First-principles data

Crystal & Symmetry & Case & Theory & Remark & Specific surface energy [J/m²] \\
\hline
ZnHg$_2$Cd$_2$S$_5$(010) slab & Cm & 8.1 Å thick film & HSE06 & - & 0.3 \\
La2Rh3Zn & P63/mmc & (10-10) surface, 9.6 Å film & PET-OMat-S (machine-learned potential) & - & 1.1 \\
Ni$_3$Mn(0001) slab & P6$_3$/mmc & 4.0 Å thick film & AM05 & doubtful: it includes the strain energy of another functional's geometry & 2.7 \\
Ir$_2$CaSiGe(100) slab & P4/nmm & 6.2 Å thick film & PBEsol & - & 1.5 \\
Cu$_3$AgNi(11-20) slab & R3m & 7.8 Å thick film & r2SCAN+rVV10 & doubtful: it includes the strain energy of another functional's geometry & 1.8 \\
SnIn$_4$Te$_5$(100) slab & I4/mmm & 4.4 Å thick film & PBEsol & - & 0.2 \\
NiHf$_3$Ge$_2$(100) slab & Pnma & 10.6 Å thick film & HSE06 & doubtful: it includes the strain energy of another functional's geometry & 2.0 \\
Ru$_5$Nb$_2$Ti$_3$(101) slab & P4/mmm & 9.0 Å thick film & r2SCAN & - & 2.9 \\
NiPd$_4$(101) slab & I4/mmm & 8.1 Å thick film & MEAM (force field) & - & 1.7 \\
Ca3Cu4Ga4 & I-43m & (001) surface, 11.1 Å film & r2SCAN+D4 & - & 1.4 \\
Sn$_2$ZnLu(100) slab & P4/nmm & 6.4 Å thick film & LDA & doubtful: it includes the strain energy of another functional's geometry & 1.2 \\
AlMnCr(100) slab & I4mm & 5.7 Å thick film & PBEsol & doubtful: the cell's symmetry or starting geometry may have kept it from a lower structure & 3.2 \\